single Cs atom on Se-deficient freestanding monolayer 1T-HfSe2, one Se atom removed from the top surface, as-landed position, atom supplied from below by r2SCAN+rVV10 (remark: this method missed its lab check) -> height above the mid-plane of the sheet -4.21 angstrom
interstitial C near the interface of Al2O3 on 4H-SiC(0001), 4.0 Å into the amorphous Al2O3 from interface 2, the C face, (000-1), of 4H-SiC against Al2O3, bonded to 1 Al + 2 O at charge +2, bonded to 5 Al at charge -4, Fermi level at the VBM of 4H-SiC, against graphite by r2SCAN meta-GGA (remark: one site in one model; includes a wider rearrangement of the stack; not converged with the cell's size; not checked against measurements) -> formation energy of the defect with charge q = -2 7.14 eV